crystal  system  functional  remark  log10 of the rate per molecule in s⁻¹ under 100 Pa of the co-reactant (200 °C)  log10 of the rate per molecule in s⁻¹ under 100 Pa of the co-reactant (300 °C)  log10 of the rate per molecule in s⁻¹ under 100 Pa of the co-reactant (400 °C)
gas-phase reaction Cr(Me-amd)3 + H2O → Cr(OH)(Me-amd)2 + HMe-amd  Me-amd: N,N'-dimethylacetamidinato  transition-state theory on PBE0-D3(BJ)  not checked against measurements; the saddle lies below the separated products; a lower saddle may have been missed; the barrier from the reactants' complex may be much higher  -1.3  -0.7  -0.3